{"compound": "ZrAu₂", "system": "(110) thin film, roughly 10 Å in thickness, outermost Au sites occupied by Pd", "method": "PBEsol", "electron work function [eV]": 4.2}